{"formula": "zinc antimonide ZnSb2", "sg": "P43212", "xc": "HSE12s", "theoretical direct gap Eg,dir [eV]": 1.382}
{"formula": "hafnium zirconium vanadium nitride HfZr3VN5", "sg": "I4mm", "xc": "PBEsol", "remark": "not the ground state", "lowest ω_opt(Γ) (< 0 if imaginary) [cm-1]": 99.58}
{"formula": "tantalum niobium tungsten sulfide TaNb2WS8", "sg": "Imm2", "case": "point defect W_Nb^×, 24-atom cell", "xc": "r2SCAN+D3(BJ)", "mean outward displacement of first-shell atoms from the defect site [Å]": -0.042, "displacement d_max of the most displaced host atom [Å]": 0.067}
{"formula": "ReB2-type ruthenium diboride (10-10)", "case": "10.0 Å film", "xc": "r2SCAN", "vacuum work function [eV]": 4.95}
{"formula": "K3Ag3Os3I2Cl16", "sg": "P1", "case": "far pair", "xc": "HSE06", "remark": "doubtful", "theoretical largest spacing between adjacent energy levels near the Fermi level [eV]": 1.238}
{"formula": "BaSrSeTe (11-20)", "sg": "R3m", "case": "11.6 Å film", "xc": "HSEsol", "theoretical band gap Eg [eV]": 2.20}
{"formula": "TiSnSSe3", "sg": "P3m1", "case": "point defect Vac_Sn^× (next to 3 S and 3 Se), 36-atom cell", "xc": "r2SCAN+D3(BJ)", "mean outward displacement of first-shell atoms from the defect site [Å]": -0.212, "displacement d_max of the most displaced host atom [Å]": 2.634}
{"formula": "magnesium aluminum gallium telluride Mg2AlGa3Te8", "sg": "C2", "xc": "r2SCAN", "conduction-band effective mass [m0]": 0.48}
{"formula": "Ta2Mo2Se7Te", "sg": "Pm", "xc": "HSE06+D3(BJ)", "N(E) within ~0.4 eV of EF [states/eV per atom]": 0.408}
{"formula": "orthorhombic barium orthosilicate", "case": "point defect Ga_Si, 1 in 4", "xc": "PBEsol", "substitution energy E_sub [eV]": 6.13}
{"formula": "Ca2Mg5As3N2", "sg": "I4/mmm", "case": "point defect Sn_As (12-fold site), 1 in 12", "xc": "WC", "remark": "doubtful: it includes the strain energy of another functional's geometry", "substitution energy E_sub [eV]": 1.39}
{"formula": "calcium magnesium tantalum nitride CaMgTaN3", "sg": "P21/m", "xc": "HSE06", "unit cell dimension a [Å]": 5.868, "unit-cell parameter b [Å]": 3.127, "lattice parameter c [Å]": 7.790, "density [g/cm3]": 6.679, "average nearest-neighbor distance [Å]": 2.104, "β (conventional cell) [deg]": 91.81}
{"formula": "ReB2-type WB2", "sg": "P63/mmc", "xc": "PET-MAD-S 1.6 (machine-learned potential)", "E_form [eV/atom]": -0.44}
{"formula": "tetraberyllium boride (100)", "sg": "P4/nmm", "case": "8.3 Å film", "xc": "HISS", "theoretical band gap Eg [eV]": 0.00}
{"formula": "SrLaY2Co", "sg": "P2/m", "case": "Sc substituting for La, 1 in 6", "xc": "vdW-DF2", "N(E) within ~0.4 eV of EF [states/eV per atom]": 1.243}
{"formula": "Ba2GeP2", "sg": "P21/c", "xc": "r2SCAN", "volume [A^3/atom]": 29.9}
{"formula": "TiFePt2", "sg": "I4/mmm", "case": "(100) surface, 7.7 Å film", "xc": "r2SCAN", "remark": "doubtful", "vacuum work function [eV]": 4.55}
{"formula": "TaSn4S6Se4", "sg": "P3m1", "case": "N substituting for S (site 6 of 6), 1 in 18", "xc": "HSE06+D3(BJ)", "N(E) within ~0.4 eV of EF [states/eV per atom]": 0.199}
{"formula": "wolframite indium tantalate", "case": "point defect Y_Ta, 1 in 4", "xc": "HSE06", "theoretical largest spacing between adjacent energy levels near the Fermi level [eV]": 3.301, "theoretical HOMO-LUMO gap [eV]": 1.583, "net μ_spin per cell [μ_B]": 2, "largest local magnetic moment (spin contribution) [μ_B]": 0.738}
{"formula": "indium tin molybdenum oxide In2SnMoO8", "sg": "Cmmm", "case": "(010) surface, 10.4 Å film", "xc": "HSE06", "theoretical direct gap Eg,dir [eV]": 2.335}
{"formula": "CsBrClF", "sg": "P63mc", "xc": "HSE06", "enthalpy of mixing ΔH_mix from the P63/mmc end members CsBrF2 and CsBrCl2 [meV atom⁻¹]": 4.651}
{"formula": "sodium azide", "sg": "R-3m", "case": "point defect Na_i^×, 32-atom cell", "xc": "PBEsol", "remark": "doubtful: the moment doesn't fit the electron count, so bands are partly filled on this k-mesh", "net μ_spin per cell [μ_B]": 0.875, "largest local magnetic moment (spin contribution) [μ_B]": 0.053}
{"formula": "calcium platinum phosphide CaPtP", "sg": "P63/mmc", "case": "(11-20) surface, 8.0 Å film", "xc": "r2SCAN+SOC", "theoretical band gap Eg [eV]": 0.00}
{"formula": "molybdenum zinc indium fluoride MoZnInF6", "sg": "P312", "xc": "LDA", "magnetization M [μB/atom]": 0.33}